First-principles data

| Formula | System | Method | Remark | Result |
|---|---|---|---|---|
| H-terminated Ge(100)-(2×1) with one H per dimer atom | reaction Ge-H* + Hf(NMe2)4 → Ge-NMe2* + HfH(NMe2)3 (ligand's swap with surface hydrogen), A = 1.28 nm² per surface cell | ωB97M-V//r2SCAN+rVV10 | not checked against measurements; a lower path may exist | activation barrier from the adsorbed state 0.91 eV; apparent activation energy (TS relative to the separated reactants) 0.12 eV; backward barrier from the adsorbed products 0.23 eV; overall energy barrier including desorption (largest rise from any state to a later one) 1.64 eV |
| amorphous SiO2 with 4.1 OH per nm² | reaction O-H* + MoF6 → O-MoF5* + HF at a full inhibitor layer of bis(dimethylamino)dimethylsilane (bound by SiMe2(NMe2)2 + H* → SiC4H12N* + C2H7N; 2.1 per nm²), less one molecule per cell,, 1.45 nm² cell | rev-vdW-DF2//r2SCAN+rVV10 | not checked against measurements; its electronic state is in doubt; one patch of a glass that a learned potential made; the reference layer relaxed to a lower form; the slab has a lower form | E_a from the adsorbed state 1.11 eV |
| H-terminated Si(111) with one H per top-layer Si atom | etch step (*Si)SiH2(OH) + HF(g) → *SiH + SiH2F(OH)(g) (HF breaking the last Si-Si back bond), surface area of 1.15 nm² per cell | HSE06-D3(BJ)//r2SCAN+rVV10 | r2SCAN+rVV10 missed its lab check on barriers | intrinsic activation energy (relative to the adsorbed reactant) 1.65 eV; energy of the transition state relative to the isolated reactants 1.25 eV; backward barrier from the adsorbed product state 2.51 eV |
| amorphous InGaZnO4 with 6.9 OH per nm² | etch step *In + *OH + HF(g) + NH3(g) → *In-F + H2O(g) + NH3(g) (HF turning OH into H2O, with NH3 as the proton's relay, with its F going to In), 1.16 nm² cell | RPBE//r2SCAN+rVV10 | not checked against measurements; a barrierless path may exist; a higher saddle may lie on the way; one patch of a glass that a learned potential made; the saddle covers only a later part of the step; the surface is metastable, as it has a lower form | activation barrier relative to the initial state 0.05 eV; energy of the transition state relative to the isolated reactants -0.88 eV |